Simulation summary

[r2SCAN] tetragonal RbPb2Ta3O10 (space group P4/mmm): conduction-band effective mass = 0.46 m_0
[r2SCAN+rVV10] monoclinic CaY2Te2Se2 (space group P2/m): conduction-band effective mass = 0.40 m_0
[r2SCAN+rVV10] monoclinic Rb2Li2US4 (space group C2/m): conduction-band effective mass = 34.00 m_0
[r2SCAN] monoclinic K3AlO3 (space group C2/m): conduction-band effective mass = 0.47 m_0
[r2SCAN] Cs2CaSnF6 (space group Fm-3m): conduction-band effective mass = 1.20 m_0
[r2SCAN+rVV10] monoclinic barium tetrathiophosphate (Ba3P2S8) (space group P2_1/c): conduction-band effective mass = 0.61 m_0
[r2SCAN] monoclinic YAgSnS3 (space group C2/m): conduction-band effective mass = 0.30 m_0
[r2SCAN+rVV10] C12H12B2F4N4O (space group P21): conduction-band effective mass = 11.00 m_0
[r2SCAN+rVV10] Ra2Po3 (space group P-1): conduction-band effective mass = 0.17 m_0
[r2SCAN] monoclinic Li2Sr2PuN4 (space group C2/m): conduction-band effective mass = 1.20 m_0
[r2SCAN+rVV10] monoclinic Fr4KP4 (space group Cm): conduction-band effective mass = 1.10 m_0
[r2SCAN+rVV10] triclinic C4H10TeS2Br4 (space group P1): conduction-band effective mass = 3.40 m_0